Calculated properties

With r2SCAN, we obtain for interstitial Zn in WN (space group Pm-3m) a Bader charge of Zn of 1.22 e, a magnetic moment of Zn of 0.0 μB, a relaxation volume of 7.8 Å³ and a shortest Zn-N distance of 2.08 Å. With r2SCAN on r2SCAN+rVV10 geometries, we obtain for a surface Zn atom (bonded to 4 O; 1.2 Å below the adsorbate-free surface's top heavy atom; one of 3 alike) beside the adsorbed product of the step O-H* + WF6 → O-WF5* + HF on hydroxyl-covered wurtzite-type ZnO(0001) bearing 5.6 bridge-bonded OH groups per square nanometer (coverage 0.92 per nm²) (remark: the slab has an unscreened polarization field; the product may have lower forms) a Bader charge of Zn (ground state) of 1.31 e, a Bader charge of Zn (with the core hole, counting its charge) of 1.88 e and a range of the initial-state Zn 2p3/2 shifts over the like atoms (highest less lowest) of 0.41 eV. With r2SCAN, we obtain for Zn on Pt's site at the intrinsic stacking fault on (111) in Pt (space group Fm-3m) a Bader charge of Zn (on the site nearest the fault plane) of 0.80 e, a distance from Zn to its nearest atom (on the site nearest the fault plane) of 2.756 Å, a Bader charge of Zn (far from the fault) of 0.81 e, a distance from Zn to its nearest atom (far from the fault) of 2.747 Å and a relaxation volume (far from the fault) of -2.0 Å³. Calculations on a surface Zn atom (bonded to 3 O, and to S of the adsorbate; 3.3 Å below the adsorbate-free surface's top heavy atom) beside reacted H2S (split into SH (on Zn) and H (on O)) on non-crystalline InGaZnO₄ carrying 6.9 OH per nm² of surface (coverage 0.86 per nm²) with r2SCAN on r2SCAN+rVV10 geometries (remark: one small patch, and a learned potential made the glass; the surface is metastable, as it has a lower form; other products may be lower) yield a Bader charge of Zn (ground state) of 1.17 e and a Bader charge of Zn (with the core hole, counting its charge) of 1.73 e. Calculations on an extra Zn atom in organosilicate glass (SiCOH) with one methyl group to each Si (charge 0, mean over cells) with r2SCAN (remark: the glass is a bond-switching model) yield a Bader charge of Zn (at the start of migration) of 0.33 e, a net spin moment (at the start of migration) of 0 μB, a distance from Zn to its nearest atom (at the start of migration) of 2.42 Å and a strain energy of the glass (at the start of migration) of 1.65 eV. Calculations on Zn on Ga's site at the intrinsic stacking fault on (111) in GaAs (space group F-43m) (charge -1) with r2SCAN (VASP) yield a Bader charge of Zn (on the site nearest the fault plane) of 0.6 e, a shortest Zn-As distance (on the site nearest the fault plane) of 2.443 Å, a displacement of Zn off its site (on the site nearest the fault plane) of 0.02 Å, a Bader charge of Zn (far from the fault) of 0.5 e, a shortest Zn-As distance (far from the fault) of 2.433 Å and a displacement of Zn off its site (far from the fault) of 0.01 Å. With r2SCAN (VASP), we obtain for Zn substituting for Ga at the (110) antiphase boundary in gallium antimonide (space group #216) (charge -1) a Bader charge of Zn (on the site nearest the fault plane) of 0.2 e, a shortest Zn-Ga distance (on the site nearest the fault plane) of 2.380 Å, a displacement of Zn off its site (on the site nearest the fault plane) of 0.07 Å, a Bader charge of Zn (far from the fault) of 0.3 e, a shortest Zn-Sb distance (far from the fault) of 2.616 Å and a displacement of Zn off its site (far from the fault) of 0.01 Å. Calculations on an interstitial Zn atom in low-density a-SiO₂ (charge 0, mean over cells' lowest sites) with r2SCAN (remark: the glass is a bond-switching model) yield a Bader charge of Zn of 0.07 e and a net spin moment of 0 μB. With r2SCAN on r2SCAN+rVV10 geometries, we obtain for a Zn atom (in CH3Zn; bonded to C, and to 3 Ir of the surface) of reacted ZnMe2 (split into CH3Zn (on Ir) and CH3 (on Ir)) on Ir(111)-(2×2) with 0.25 ML of O in fcc sites (coverage 0.98 per nm²) (remark: other products may be lower) a Bader charge of Zn (ground state) of 0.70 e, a Bader charge of Zn (with the core hole, counting its charge) of 1.11 e and an adsorbate's gain of Bader electrons with the core hole (which overstates the charge transfer) of 0.64. Calculations on Zn dissolved interstitially in a-SiCN:H with 21% H (charge +2, mean over cells' lowest sites) with r2SCAN (remark: the glass is a bond-switching model; the guest binds to a flaw of the glass in some cells) yield a Bader charge of Zn of 1.06 e and a net spin moment of 0 μB. With r2SCAN (VASP), we obtain for zinc replacing gallium at the intrinsic stacking fault on the (111) plane in gallium phosphide (space group #216) (charge -1) a Bader charge of Zn (on the site nearest the fault plane) of 0.6 e, a shortest Zn-P distance (on the site nearest the fault plane) of 2.356 Å, a displacement of Zn off its site (on the site nearest the fault plane) of 0.00 Å, a Bader charge of Zn (far from the fault) of 0.6 e, a shortest Zn-P distance (far from the fault) of 2.350 Å and a displacement of Zn off its site (far from the fault) of 0.00 Å. Calculations on zinc at the nitrogen position in TiAlN₂ (space group #141) (an ordered alloy) with r2SCAN yield a Bader charge of Zn of -1.69 e, a magnetic moment of Zn of 0.0 μB, a relaxation volume of 13.7 Å³, a shortest Zn-Ti distance of 2.22 Å and a shortest Zn-Al distance of 2.24 Å.